First-principles data

compound & symmetry & case & theory & result \\
\hline
HfRu2Si2 & #139 & on the lattice of HfNi2Si2 & DFT-r2SCAN & resistivity ρ at 300 K 15.2 uOhm cm \\
AuCrS2 & #166 & -1% biaxial strain in the (10-10) plane & r2SCAN50 & maximum local spin moment 3.021 μ_B; E_strained − E_unstrained 3.127 meV atom⁻¹; half-trace of the in-plane stress tensor (compression negative) -2.609 GPa \\
BaPdSn2 & #166 & - & MACE-MPA-0 (machine-learned potential) & volume 29.1 Å³/atom \\
AuAgInSn3 & #25 & - & DFT-HSE06 & density of states within about 0.4 eV of the Fermi energy 0.359 states/eV per atom; ΔE_mix vs. P4/mmm AuAgIn4 and P4/mmm AuAgSn4 -2.233 meV atom⁻¹ \\